Simulation summary

Compound	Space group	Case	Functional	Result
Zr3N2	Immm	(100) face, t_film = 9.8 Å	r²SCAN	surface energy 2.63 J/m2
PtPd2Ni5Si4	Pm	Ga substituting for Si (next to 5 Ni, 2 Pd and 2 Pt), 1 in 8	GGA-PBEsol	substitutional energy 0.30 eV